With EV93, we obtain for a freestanding sheet of Hf1 Pt1 S6 Sn1 [#149] (4 layers) (remark: doubtful: the cell may not be fully relaxed) a valence band maximum below the vacuum level of 6.21 eV.
With HSE06, we obtain for the (10-10) surface of Rb2AgCoCl6 [P-3m1] (5.9 Å film) a calculated lowest direct band-gap energy E<sub>dir</sub> of 2.652 eV.